DFT results

compound; symmetry; system; method; remark; result
Au4Ta; C2/m; Au-site Ag (site 2 of 2), on 1 of 24 sublattice sites; r²SCAN+SOC; -; density of states within about 0.4 eV of the Fermi level 0.602 states/eV per atom
MnCoGa2; I4/mmm; Al substituting for Ga, 1 in 16; r²SCAN; doubtful: it relaxed to a cell whose proportions differ from the given one's by over 8%; "density of states within about 0.4 eV of the Fermi level 0.394 states/eV per atom; net spin moment of the cell 0.001 μB; largest spin moment on one atom 3.567 μB"
NbS2; P-6m2; -; LDA; -; density of states within about 0.4 eV of the Fermi level 0.694 states/eV per atom
Au8Ca3Si3; P-1; neutral Si-on-Au antisite defect (site 4 of 4), simulation box of 28 atoms; r²SCAN; -; density of states within about 0.4 eV of the Fermi level 0.332 states/eV per atom
Au2ScMgSi2; P-6m2; neutral vacancy on the Si sublattice, simulation box of 24 atoms; N12; -; density of states within about 0.4 eV of the Fermi level 0.365 states/eV per atom
Al2NbTi; P4/mmm; neutral Ti-on-Al antisite defect, simulation box of 32 atoms; MS0; -; density of states within about 0.4 eV of the Fermi level 0.623 states/eV per atom
Al2CuNiPt2; R3m; -; optB86b-vdW; -; density of states within about 0.4 eV of the Fermi level 0.552 states/eV per atom
AuAg6In2; C2/m; -; LDA; -; density of states within about 0.4 eV of the Fermi level 0.269 states/eV per atom
MoTa3As3P; Cm; neutral vacancy on the Ta sublattice (site 3 of 3), simulation box of 24 atoms; r²SCAN; -; density of states within about 0.4 eV of the Fermi level 0.340 states/eV per atom
face-centered cubic Rh; -; substitutional Zn atom, on 1 of 27 sublattice sites; r²SCAN; -; density of states within about 0.4 eV of the Fermi level 1.361 states/eV per atom
In3CuAg12; P4/mmm; neutral vacancy on the Ag sublattice (site 1 of 5), simulation box of 32 atoms; r²SCAN; -; density of states within about 0.4 eV of the Fermi level 0.306 states/eV per atom
Ba2Pt3CuGe4; P-4m2; -; r²SCAN; -; density of states within about 0.4 eV of the Fermi level 0.482 states/eV per atom
Pd4Ge; Cmmm; neutral vacancy on the Pd sublattice (next to 2 Ge and 9 Pd), simulation box of 30 atoms; HSE06; -; density of states within about 0.4 eV of the Fermi level 0.309 states/eV per atom
Y3NbRu4; P4/mmm; -; HSE06; -; density of states within about 0.4 eV of the Fermi level 0.333 states/eV per atom
Ni9CeSi2; I41/amd; -; SCAN+rVV10; -; density of states within about 0.4 eV of the Fermi level 1.063 states/eV per atom
Al3ZnAg4La2; C222; -; optB88-vdW; -; density of states within about 0.4 eV of the Fermi level 0.682 states/eV per atom
IrRu5W2; I4/mmm; Ir-site Cu, on 1 of 4 sublattice sites; HSE12s; -; density of states within about 0.4 eV of the Fermi level 0.582 states/eV per atom
Co5NiGe2Si4; Pmm2; Au substituting for Ni, 1 in 4; PBEsol; -; "density of states within about 0.4 eV of the Fermi level 0.592 states/eV per atom; spin polarisation near the Fermi level -8.15 %; net spin moment of the cell 4.404 μB; largest spin moment on one atom 0.489 μB"
MnCoCaGe2; I-4m2; -; r²SCAN; doubtful: the run may have ended in a false, metastable or unconverged electronic or spin state; "density of states within about 0.4 eV of the Fermi level 0.652 states/eV per atom; spin polarisation near the Fermi level -18.38 %"
Sn3ZnPt4Ca2; P-4m2; neutral interstitial Zn, simulation box of 30 atoms; r²SCAN+SOC; -; density of states within about 0.4 eV of the Fermi level 0.431 states/eV per atom
PtTaSe2Te2; P-3m1; neutral vacancy on the Se sublattice, simulation box of 24 atoms; rVV10; -; density of states within about 0.4 eV of the Fermi level 0.526 states/eV per atom
alpha-Sn; -; substitutional Pd atom, on 1 of 32 sublattice sites; HSE06; -; density of states within about 0.4 eV of the Fermi level 0.222 states/eV per atom
ZnMnLa2N; P4/mmm; neutral vacancy on the Zn sublattice, simulation box of 30 atoms; PBEsol; -; "density of states within about 0.4 eV of the Fermi level 0.754 states/eV per atom; net spin moment of the cell 0.000 μB; largest spin moment on one atom 2.214 μB"
Hf6Sc9As2N10; Cm; short dopant–dopant distance; PBEsol; -; "density of states within about 0.4 eV of the Fermi level 0.330 states/eV per atom; interaction energy of the pair (negative for attraction) -1.416 eV"
Hf2Si; I4/mcm; Cu substituting for Hf, 25% Cu; r²SCAN; -; density of states within about 0.4 eV of the Fermi level 0.654 states/eV per atom
Rh14CuAl; P4/mmm; neutral Al-on-Rh antisite (site 3 of 5), 32-atom cell; HSE06; -; density of states within about 0.4 eV of the Fermi level 0.760 states/eV per atom
NbHf5N6; R32; -; PBEsol; -; "density of states within about 0.4 eV of the Fermi level 0.282 states/eV per atom; shear modulus (Hill average) 170.6 GPa; Young's modulus (Hill average) 427.4 GPa; elastic constant C11 553.3 GPa; elastic constant C12 156.8 GPa; elastic constant C13 148.3 GPa"
Nb3Mo13; Pm-3m; neutral Mo vacancy (site 4 of 4), 32-atom cell; vdW-DF2; doubtful; density of states within about 0.4 eV of the Fermi level 0.656 states/eV per atom
Ta5Si3N; P63/mcm; neutral vacancy on the Ta sublattice (8-fold site), simulation box of 36 atoms; r²SCAN+SOC; -; density of states within about 0.4 eV of the Fermi level 0.371 states/eV per atom
L10 IrNb; -; Ir-site Ag, on 1 of 16 sublattice sites; LDA; -; density of states within about 0.4 eV of the Fermi level 0.783 states/eV per atom
Zr2S; P-3m1; -; LDA; -; density of states within about 0.4 eV of the Fermi level 0.531 states/eV per atom
Pt3PdFe; Cm; -; r²SCAN; -; "density of states within about 0.4 eV of the Fermi level 0.930 states/eV per atom; spin polarisation near the Fermi level -34.05 %; shear modulus (Hill average) 72.09 GPa; Young's modulus (Hill average) 195.8 GPa; largest spin moment on one atom 3.499 μB; energy of mixing from FePt4 and FePd4 in the I4/m structure -12.75 meV/atom"